DFT results

tetragonal SmBe<sub>2</sub>ScS<sub>5</sub> (space group P-4m2) | r²SCAN+rVV10 | density 3.75 g/cm³ | energy above competing phases 314 meV/atom | states at Fermi level 0.16 per eV per atom
orthorhombic MgPt<sub>3</sub>O<sub>6</sub> (space group Cmmm) | HSE06 | calculated band gap 1.33 eV
monoclinic WFeBi<sub>2</sub> (space group C2/m) | r²SCAN+rVV10 | energy of formation 0.23 eV per atom
rhombohedral Sn<sub>2</sub>TeS (space group R-3m) | r²SCAN+rVV10 | density 5.95 g/cm³ | energy above competing phases 70 meV/atom | cohesive energy 3.46 eV/atom | states at Fermi level 0.01 per eV per atom
NbS (space group P-6m2) | r2SCAN | bulk modulus 189 GPa
hexagonal SrMgPF (space group P6<sub>3</sub>mc) | r2SCAN | calculated least direct gap 2.79 eV
orthorhombic Mo<sub>3</sub>S<sub>7</sub> (space group Cmcm) | r²SCAN+rVV10 | energy of formation -0.67 eV per atom
tetragonal aluminium fluoride (AlF<sub>3</sub>) (space group P4<sub>2</sub>/mnm) | r2SCAN | calculated band gap 8.90 eV [experiment: AlF3 (R-3c): band gap = 11.0 eV (approximate value)]